Within DFT-r2SCAN, Pt$_2$Al intermetallic (#62) is found to have an average self-force constant of Pt of 160 N/m and an average self-force constant of Al of 130 N/m.
the lanthanum vanadium nitride La$_3$V$_2$N$_6$ (#139) was studied in DFT-r2SCAN, where its average self-force constant of La equals 167 N/m, its average self-force constant of V equals 329 N/m and its average self-force constant of N equals 173 N/m.
the barium palladium phosphide BaPd$_2$P$_2$ (#123) was studied in DFT-r2SCAN, where its average self-force constant of Ba equals 54 N/m, its average self-force constant of Pd equals 99 N/m and its average self-force constant of P equals 119 N/m.
Within DFT-r2SCAN, F$_8$SbY (#11) is found to have an average self-force constant of Y of 235 N/m, an average self-force constant of Sb of 804 N/m and an average self-force constant of F of 153 N/m.
Ni$_3$Sn$_4$ intermetallic (#166) was studied in DFT-r2SCAN, where its average self-force constant of Ni equals 115 N/m and its average self-force constant of Sn equals 119 N/m.
FeNbTe3 (P21/m) was studied in r2SCAN+rVV10, where its average self-force constant of Fe equals 132 N/m, its average self-force constant of Nb equals 163 N/m and its average self-force constant of Te equals 116 N/m.
Within r2SCAN+U, the barium manganese niobium oxide Ba$_2$MnNbO$_6$ (#139) is found to have an average self-force constant of Ba of 117 N/m, an average self-force constant of Mn of 270 N/m, an average self-force constant of Nb of 425 N/m and an average self-force constant of O of 165 N/m.
Within r2SCAN+rVV10, dinitrogen tetroxide (#14) is found to have an average self-force constant of N of 929 N/m and an average self-force constant of O of 459 N/m.
rubidium triiodide (#62) was studied in r2SCAN+rVV10, where its average self-force constant of Rb equals 20 N/m and its average self-force constant of I equals 47 N/m.
Within DFT-r2SCAN, AsCaPSrZn (#36) is found to have an average self-force constant of Sr of 66 N/m, an average self-force constant of Ca of 97 N/m, an average self-force constant of Zn of 78 N/m, an average self-force constant of As of 106 N/m and an average self-force constant of P of 105 N/m.
Bi2O2(SO4) (C2/c) was studied in DFT-r2SCAN, where its average self-force constant of Bi equals 159 N/m, its average self-force constant of S equals 1181 N/m and its average self-force constant of O equals 271 N/m.
cesium tetrachlorocuprate (#62) was studied in r2SCAN+rVV10, where its average self-force constant of Cs equals 27 N/m, its average self-force constant of Cu equals 134 N/m and its average self-force constant of Cl equals 58 N/m.
the magnesium zinc vanadium oxide MgZnV$_4$O$_{10}$ (#38) was studied in r2SCAN+U, where its average self-force constant of Mg equals 156 N/m, its average self-force constant of Zn equals 132 N/m, its average self-force constant of V equals 575 N/m and its average self-force constant of O equals 247 N/m.
Heusler Au₂ErIn was studied in DFT-r2SCAN, where its average self-force constant of Er equals 107 N/m, its average self-force constant of Au equals 51 N/m and its average self-force constant of In equals 74 N/m.
the cesium copper carbide CsCuC$_2$ (#131) was studied in DFT-r2SCAN, where its average self-force constant of Cs equals 24 N/m, its average self-force constant of Cu equals 197 N/m and its average self-force constant of C equals 550 N/m.
Within DFT-r2SCAN, the copper arsenide Cu$_2$As (#129) is found to have an average self-force constant of Cu of 72 N/m and an average self-force constant of As of 104 N/m.